Simulation summary

Rh(EtCp)(chd)/purge/O₃/purge/H₂/purge sequence for thermal ALD of Rh on Rh(100), doses: 10 Pa for 2 s then 100 Pa for 10 s then 100 Pa for 10 s, with 5 s purges, chd: 1,3-cyclohexadiene
functional: a mean-field microkinetic model on rev-vdW-DF2 (worse than guessing on published processes)
remark: this model missed its lab check; the model has no sink for the precursor's carbon, so any that stays limits growth; no sign that the precursor is stable; saturation is unsure, as dense layers rebuild the surface; the precursor may go on decomposing, so the real window may end far lower; the film may be impure
ALD process window, max. temperature (50–400 °C scanned): 400 °C